Calculated properties

Q: What does SevenNet-0 (machine-learned potential) give for YHf₂Zr in Pmm2?
A: The cell volume per atom is 24.6 Å³/atom.

Q: What does r2SCAN give for In2GaAlAs4 in Cm?
A: The cell volume per atom is 25.5 Å³/atom.

Task: estimate the LDA result for ordered PbSi₀.₅Ge₁.₅ in P3m1.
Answer: cell volume per atom 27.6 Å³/atom

Task: estimate the PBE result for Fe₅Ni₂ in C2/m ((001)-plane biaxial strain: +2.4%, cell clamped out of plane).
Answer: magnetic moment per atom 2.05 μB/atom

Q: What does r2SCAN give for Ba₃ZrSn₂O₉ in P4/mmm?
A: The ΔEf is -2.85 eV per atom.

Q: What does r²SCAN+D3(BJ) give for PbSiP₂ in P3m1?
A: The calculated bandgap is 0.36 eV.

Task: estimate the PBE+D3(BJ) result for t-Te.
Answer: density ρ 6.614 g/cm3, mean NN distance 2.917 Å, a-axis lattice constant 4.310 Å, lattice parameter c 5.975 Å and mean Te-site bond distance (CN = 2) 2.917 Å
Experiment gives it a density of 6.2316 g/cm³ (hexagonal, 298 K, X-ray diffraction) and a = 4.457, c = 5.927 Å (trigonal (A8)).

Q: What does MS2 give for FePt₂ in I4/mmm?
A: The calculated bandgap is 0.00 eV.

Q: What does PBE+U give for Ca₃PtCrO₆ in C2/c?
A: The ΔEf is -2.47 eV per atom.

Q: What does PBE give for Hf₃NiSi₄ in Pm?
A: The ΔEf is -0.56 eV per atom.

Task: estimate the LDA result for Al₂NAs in Pmn2₁ (under uniaxial strain of -1% in the [100] direction).
Answer: a-axis lattice constant 3.410 Å, cell length b 7.378 Å, lattice parameter c 4.743 Å, density ρ 3.976 g/cm3, mean NN distance 2.022 Å and minimum first-shell distance around Al 1.901 Å

Task: estimate the LDA result for RbCuMnN₂ in P4̄m2 (under an applied pressure of 1.5 GPa).
Answer: magnetic moment per atom 0.55 μB/atom

Task: estimate the r2SCAN result for ZrHf₂O₆ in C222 (under an applied pressure of 1.5 GPa).
Answer: a-axis lattice constant 6.102 Å, cell length b 10.62 Å, lattice parameter c 6.746 Å, density ρ 4.136 g/cm3, mean NN distance 1.936 Å and mean Hf-site bond distance (CN = 4) 1.934 Å

Q: What does r2SCAN give for HfMoN2 in P3m1?
A: The cell volume per atom is 10.9 Å³/atom.

Q: What does PBEsol give for PbZrO₂Se in P4/mmm?
A: The a-axis lattice constant is 4.138 Å, the lattice parameter c is 5.425 Å, the density ρ is 7.319 g/cm3, the mean NN distance is 2.369 Å, the minimum first-shell distance around O is 2.069 Å and the maximum distance from O to its first-shell neighbors is 2.069 Å.

Task: estimate the HSE06@PBE result for Al₆PAs₅ in Pm.
Answer: calculated bandgap 2.01 eV

Task: estimate the PBE result for ErCo6Ga6 in Immm.
Answer: a-axis lattice constant 5.041 Å, cell length b 8.160 Å and lattice parameter c 8.615 Å

Task: estimate the PBEsol result for CoAl in P3m1.
Answer: DOS within ~0.2 eV of EF 0.897 states/eV per atom, average electron speed at the Fermi level 2.430 10⁵ m/s, spin polarisation of the electronic states near the Fermi level -42.53 %, maximum local spin moment 1.215 μB, direction-averaged ωp 4.678 eV and ħω_p,ab 4.534 eV

Task: estimate the revTPSS result for a two-dimensional crystal of ordered W₀.₅Mo₀.₅O₃ (uniaxially strained by +0.5% along a shortest lattice vector).
Answer: direction-averaged hole mass mh (harmonic mean) 1.185 m_e

Task: estimate the PBE result for rock-salt SrSe in Fm3̄m.
Answer: ΔEf -2.07 eV per atom
Measurements on it find a formation enthalpy of -385.8 kJ/mol (298 K).

Task: estimate the HSE06@PBE result for ordered LiTa₀.₅Nb₀.₅O₃ in R3 (biaxial ε∥ = +3%, (0001) plane).
Answer: calculated bandgap 5.93 eV

Q: What does CHGNet 0.3.0 (machine-learned potential) give for ordered Sn₀.₅Si₀.₅O₂ in Cmmm (shear strain of +1.8% between the [100] and [001] directions)?
A: The strain energy is 1.304 meV per atom and the tangential stress is 2.301 GPa.

Task: estimate the MACE-MPA-0 (machine-learned potential) result for 3R-CaSi2 in R-3m.
Answer: ΔEf -0.41 eV per atom
In the lab, CaSi2 (C12, R-3m) shows a formation enthalpy of -151 kJ/mol, or -0.522 eV/atom (298 K).

Q: What does PBEsol give for FeCo₆Pt in P4/mmm ((110)-plane biaxial strain: +1.5%, cell clamped out of plane)?
A: The DOS within ~0.2 eV of EF is 1.159 states/eV per atom, the spin polarisation of the electronic states near the Fermi level is -68.16 %, the maximum local spin moment is 2.589 μB, the strain energy is 8.099 meV per atom and the mean in-plane stress (negative in compression) is 7.755 GPa.